Simulation summary

Q: What does r2SCAN give for NiBiSb (Pmn21)?
A: The plasma frequency is 5.06 eV, the root-mean-square Fermi velocity is 6.90 ×10⁵ m/s, the ρ0 × λ is 14.1 ×10⁻¹⁶ Ω m², the lowest plasma frequency ωp is 4.60 eV, the Drude plasma energy (maximum over directions) is 5.57 eV and the ρλ along the most favorable axis is 11.8 ×10⁻¹⁶ Ω m².

Q: What does r2SCAN+rVV10 give for Cs4K3BaCl8 (R-3m, No. 166)?
A: The plasma frequency is 1.77 eV, the root-mean-square Fermi velocity is 3.59 ×10⁵ m/s, the ρ0 × λ is 57.2 ×10⁻¹⁶ Ω m², the lowest plasma frequency ωp is 1.73 eV, the Drude plasma energy (maximum over directions) is 1.79 eV and the ρλ along the most favorable axis is 56.2 ×10⁻¹⁶ Ω m².

Q: What does r2SCAN give for YScPdPt (F-43m, No. 216)?
A: The plasma frequency is 5.97 eV, the root-mean-square Fermi velocity is 6.75 ×10⁵ m/s and the ρ0 × λ is 9.55 ×10⁻¹⁶ Ω m².

Task: estimate the r2SCAN result for ScPtZnAl (F-43m, No. 216).
Answer: plasma frequency 4.33 eV, root-mean-square Fermi velocity 5.40 ×10⁵ m/s and ρ0 × λ 14.9 ×10⁻¹⁶ Ω m²

Q: What does r2SCAN give for Sc5ZrGa6 (Cmmm, No. 65)?
A: The plasma frequency is 3.42 eV, the root-mean-square Fermi velocity is 3.98 ×10⁵ m/s, the ρ0 × λ is 21.3 ×10⁻¹⁶ Ω m², the lowest plasma frequency ωp is 3.28 eV, the Drude plasma energy (maximum over directions) is 3.69 eV and the ρλ along the most favorable axis is 18.5 ×10⁻¹⁶ Ω m².

Task: estimate the r2SCAN result for Ba3InNb2O9 (P-3m1, No. 164).
Answer: plasma frequency 1.76 eV, root-mean-square Fermi velocity 3.03 ×10⁵ m/s, ρ0 × λ 48.8 ×10⁻¹⁶ Ω m², lowest plasma frequency ωp 0.14 eV, Drude plasma energy (maximum over directions) 2.15 eV and ρλ along the most favorable axis 32.6 ×10⁻¹⁶ Ω m²

Q: What does r2SCAN give for V4Mn2Zn3C3 (C2/c)?
A: The plasma frequency is 1.83 eV, the root-mean-square Fermi velocity is 1.68 ×10⁵ m/s, the ρ0 × λ is 27.3 ×10⁻¹⁶ Ω m², the lowest plasma frequency ωp is 1.59 eV, the Drude plasma energy (maximum over directions) is 1.94 eV and the ρλ along the most favorable axis is 24.7 ×10⁻¹⁶ Ω m².

Q: What does r2SCAN give for Co5Al3 (Cmmm, No. 65)?
A: The plasma frequency is 4.67 eV, the root-mean-square Fermi velocity is 6.79 ×10⁵ m/s, the ρ0 × λ is 16.1 ×10⁻¹⁶ Ω m², the lowest plasma frequency ωp is 4.34 eV, the Drude plasma energy (maximum over directions) is 4.97 eV and the ρλ along the most favorable axis is 14.8 ×10⁻¹⁶ Ω m².

Task: estimate the r2SCAN result for Ti4W2Ga3C3 (C2/c, No. 15).
Answer: plasma frequency 2.94 eV, root-mean-square Fermi velocity 3.75 ×10⁵ m/s, ρ0 × λ 23.5 ×10⁻¹⁶ Ω m², lowest plasma frequency ωp 1.98 eV, Drude plasma energy (maximum over directions) 3.43 eV and ρλ along the most favorable axis 17.9 ×10⁻¹⁶ Ω m²

Task: estimate the r2SCAN+U result for YPu4O10 (I4/m, No. 87).
Answer: plasma frequency 1.22 eV, root-mean-square Fermi velocity 1.59 ×10⁵ m/s, ρ0 × λ 60.0 ×10⁻¹⁶ Ω m², lowest plasma frequency ωp 0.90 eV, Drude plasma energy (maximum over directions) 1.69 eV and ρλ along the most favorable axis 33.5 ×10⁻¹⁶ Ω m²

Q: What does r2SCAN give for Pd9Pt2Zn (P4/mmm)?
A: The plasma frequency is 4.95 eV, the root-mean-square Fermi velocity is 3.35 ×10⁵ m/s, the ρ0 × λ is 8.78 ×10⁻¹⁶ Ω m², the lowest plasma frequency ωp is 4.28 eV, the Drude plasma energy (maximum over directions) is 5.25 eV and the ρλ along the most favorable axis is 7.77 ×10⁻¹⁶ Ω m².

Q: What does r2SCAN+rVV10 give for Hg3ReF6 (C2/m)?
A: The plasma frequency is 4.86 eV, the root-mean-square Fermi velocity is 9.42 ×10⁵ m/s, the ρ0 × λ is 24.2 ×10⁻¹⁶ Ω m², the lowest plasma frequency ωp is 0.47 eV, the Drude plasma energy (maximum over directions) is 5.96 eV and the ρλ along the most favorable axis is 16.2 ×10⁻¹⁶ Ω m².

Q: What does r2SCAN give for CaAg3Al (P6_3/mmc, No. 194)?
A: The plasma frequency is 4.31 eV, the root-mean-square Fermi velocity is 6.46 ×10⁵ m/s, the ρ0 × λ is 18.0 ×10⁻¹⁶ Ω m², the lowest plasma frequency ωp is 3.97 eV, the Drude plasma energy (maximum over directions) is 4.94 eV and the ρλ along the most favorable axis is 14.3 ×10⁻¹⁶ Ω m².

Q: What does r2SCAN give for CaPd3P2 (C2/m, No. 12)?
A: The plasma frequency is 2.57 eV, the root-mean-square Fermi velocity is 3.32 ×10⁵ m/s, the ρ0 × λ is 26.3 ×10⁻¹⁶ Ω m², the lowest plasma frequency ωp is 2.00 eV, the Drude plasma energy (maximum over directions) is 3.19 eV and the ρλ along the most favorable axis is 18.6 ×10⁻¹⁶ Ω m².

Task: estimate the r2SCAN result for La4RhZn3 (P4/mmm, No. 123).
Answer: plasma frequency 3.52 eV, root-mean-square Fermi velocity 3.51 ×10⁵ m/s, ρ0 × λ 15.2 ×10⁻¹⁶ Ω m², lowest plasma frequency ωp 2.86 eV, Drude plasma energy (maximum over directions) 3.80 eV and ρλ along the most favorable axis 13.1 ×10⁻¹⁶ Ω m²

Task: estimate the r2SCAN result for La3Rh8Sn (R3m, No. 160).
Answer: plasma frequency 3.07 eV, root-mean-square Fermi velocity 3.06 ×10⁵ m/s, ρ0 × λ 17.6 ×10⁻¹⁶ Ω m², lowest plasma frequency ωp 2.69 eV, Drude plasma energy (maximum over directions) 3.24 eV and ρλ along the most favorable axis 15.9 ×10⁻¹⁶ Ω m²

Task: estimate the r2SCAN result for Ba2Pd6GeSb (C2/m, No. 12).
Answer: plasma frequency 2.76 eV, root-mean-square Fermi velocity 4.05 ×10⁵ m/s, ρ0 × λ 28.4 ×10⁻¹⁶ Ω m², lowest plasma frequency ωp 2.18 eV, Drude plasma energy (maximum over directions) 3.06 eV and ρλ along the most favorable axis 24.4 ×10⁻¹⁶ Ω m²

Q: What does r2SCAN give for Au2GaAl (R3m)?
A: The plasma frequency is 7.74 eV, the root-mean-square Fermi velocity is 11.4 ×10⁵ m/s, the ρ0 × λ is 9.79 ×10⁻¹⁶ Ω m², the lowest plasma frequency ωp is 7.64 eV, the Drude plasma energy (maximum over directions) is 7.94 eV and the ρλ along the most favorable axis is 9.47 ×10⁻¹⁶ Ω m².

Task: estimate the r2SCAN result for ZnHf6N3 (P2_1/m, No. 11).
Answer: plasma frequency 2.36 eV, root-mean-square Fermi velocity 2.65 ×10⁵ m/s, ρ0 × λ 25.6 ×10⁻¹⁶ Ω m², lowest plasma frequency ωp 1.76 eV, Drude plasma energy (maximum over directions) 3.04 eV and ρλ along the most favorable axis 16.1 ×10⁻¹⁶ Ω m²

Task: estimate the r2SCAN result for NiRh4Ir5 (P4/mmm, No. 123).
Answer: plasma frequency 8.20 eV, root-mean-square Fermi velocity 5.83 ×10⁵ m/s, ρ0 × λ 4.51 ×10⁻¹⁶ Ω m², lowest plasma frequency ωp 7.26 eV, Drude plasma energy (maximum over directions) 8.63 eV and ρλ along the most favorable axis 4.06 ×10⁻¹⁶ Ω m²

Task: estimate the r2SCAN result for Nb4ZnC2Sb (P-6m2, No. 187).
Answer: plasma frequency 3.03 eV, root-mean-square Fermi velocity 3.69 ×10⁵ m/s, ρ0 × λ 21.7 ×10⁻¹⁶ Ω m², lowest plasma frequency ωp 2.96 eV, Drude plasma energy (maximum over directions) 3.17 eV and ρλ along the most favorable axis 18.9 ×10⁻¹⁶ Ω m²

Task: estimate the r2SCAN result for CoCu (R-3m).
Answer: plasma frequency 6.95 eV, root-mean-square Fermi velocity 6.25 ×10⁵ m/s, ρ0 × λ 8.02 ×10⁻¹⁶ Ω m², lowest plasma frequency ωp 6.10 eV, Drude plasma energy (maximum over directions) 7.34 eV and ρλ along the most favorable axis 6.81 ×10⁻¹⁶ Ω m²

Task: estimate the r2SCAN result for MgZnAl (Imma).
Answer: plasma frequency 7.58 eV, root-mean-square Fermi velocity 10.5 ×10⁵ m/s, ρ0 × λ 9.49 ×10⁻¹⁶ Ω m², lowest plasma frequency ωp 7.00 eV, Drude plasma energy (maximum over directions) 8.49 eV and ρλ along the most favorable axis 7.91 ×10⁻¹⁶ Ω m²

Q: What does r2SCAN give for FeIr6Ga5 (Immm, No. 71)?
A: The plasma frequency is 3.47 eV, the root-mean-square Fermi velocity is 4.06 ×10⁵ m/s, the ρ0 × λ is 24.9 ×10⁻¹⁶ Ω m², the lowest plasma frequency ωp is 3.28 eV, the Drude plasma energy (maximum over directions) is 3.69 eV and the ρλ along the most favorable axis is 22.0 ×10⁻¹⁶ Ω m².